Computed values

DFT (PBEsol) gives CuPt2Ru5Zn2 (#5) an average DOS within approximately ±0.4 eV of the Fermi level of 1.082 states/eV per atom and a max. Γ phonon freq. (computed cell) of 248.6 cm⁻¹.
r²SCAN+rVV10 gives CoGeO6Tl2 (#146) an average DOS within approximately ±0.4 eV of the Fermi level of 0.220 states/eV per atom, a spin polarization P close to the Fermi level of -92.38 % and a largest on-site spin moment of 2.660 μB.
SCAN+rVV10 gives Ag3Co2Cu2 (#8) (remark: doubtful: the cells may be in different spin or electronic states, so their differences needn't come from the stated change) an average DOS within approximately ±0.4 eV of the Fermi level of 0.442 states/eV per atom, a spin polarization P close to the Fermi level of -35.09 % and a largest on-site spin moment of 1.786 μB.
DFT (PBEsol) predicts that a neutral native yttrium interstitial in Chevrel-phase Mo6S8Y (#148) (30-atom cell) (remark: doubtful: the average over energy may be far from the value at the Fermi level itself, and can even change the other way) has an average DOS within approximately ±0.4 eV of the Fermi level of 0.208 states/eV per atom.